First-principles data

Q: What does r²SCAN+rVV10 give for the (01-13) surface of In2Sn (P-3m1) (remark: perhaps lowered by a distortion)?
A: The γ_surf is 0.48 J/m^2.

Q: What does r²SCAN+rVV10 give for the (001) surface of Pt3Zn2Ga (P4/mmm)?
A: The γ_surf is 1.49 J/m^2.

Q: What does r2SCAN meta-GGA give for the (130) face of Ba4Sr3LaPt2 (No. 5)?
A: The γ_surf is 0.47 J/m^2.

Q: What does r2SCAN meta-GGA give for the (31-42) face of Sm6CrO12 (No. 148) (non-spin-polarized) (remark: may be polar)?
A: The γ_surf is 0.81 J/m^2.

Q: What does r2SCAN meta-GGA give for the (001) face of orthorhombic CaFeO3?
A: The γ_surf is 1.21 J/m^2.

Task: estimate the r2SCAN meta-GGA result for the (110) surface of AgInS2 (Pna21) (remark: may be polar).
Answer: γ_surf 0.46 J/m^2

Task: estimate the r2SCAN meta-GGA result for the (101) face of HfO2 (No. 62).
Answer: γ_surf 0.90 J/m^2

Q: What does r2SCAN meta-GGA give for the (110) face of BaPbTiNbO6 (No. 216)?
A: The γ_surf is 1.16 J/m^2.

Q: What does r2SCAN meta-GGA give for the (11-20) face of Sn3Ta4O13 (No. 146)?
A: The γ_surf is 0.97 J/m^2.

Task: estimate the r²SCAN+rVV10 result for the (001) face of ZnSiAs2 (No. 115).
Answer: γ_surf 0.87 J/m^2

Q: What does r2SCAN meta-GGA give for the (100) face of LiBa4Ge2ON5 (No. 2)?
A: The γ_surf is 0.73 J/m^2.

Task: estimate the r2SCAN meta-GGA result for the (311) face of InS (No. 225) (remark: perhaps lowered by a distortion).
Answer: γ_surf 0.07 J/m^2

Q: What does r2SCAN meta-GGA give for the (001) face of LaLu3Pd2 (No. 123)?
A: The γ_surf is 0.93 J/m^2.

Task: estimate the r2SCAN meta-GGA result for the (11-22) surface of BaMgO2 (P3121).
Answer: γ_surf 1.07 J/m^2

Q: What does r2SCAN meta-GGA give for the (10-10) surface of Pb6SiO8 (P31c)?
A: The γ_surf is 0.24 J/m^2.

Task: estimate the GGA-PBEsol result for the (120) face of Pd4H3 (No. 65).
Answer: γ_surf 1.23 J/m^2

Q: What does r2SCAN meta-GGA give for the (112) face of LaZn10Al (No. 141)?
A: The γ_surf is 1.12 J/m^2.

Task: estimate the r²SCAN+rVV10 result for the (001) face of Y5GeTe4 (No. 87).
Answer: γ_surf 0.63 J/m^2

Task: estimate the r2SCAN meta-GGA result for the (02-21) surface of ZnMo3O7 (R3) (remark: may be polar).
Answer: γ_surf 1.43 J/m^2

Task: estimate the r2SCAN meta-GGA result for the (001) surface of MgSiAs2 (P41212).
Answer: γ_surf 0.60 J/m^2

Q: What does r²SCAN+rVV10 give for the (310) surface of orthorhombic SiS2 (Ibam)?
A: The γ_surf is 0.13 J/m^2.

Q: What does r2SCAN meta-GGA give for the (001) face of NiCuAl4 (No. 123) (non-spin-polarized)?
A: The γ_surf is 1.58 J/m^2.

Task: estimate the r²SCAN+rVV10 result for the (102) face of P4O6Se (No. 14).
Answer: γ_surf 0.17 J/m^2

Task: estimate the r2SCAN meta-GGA result for the (111) surface of Ba2MoO5 (P4mm).
Answer: γ_surf 0.41 J/m^2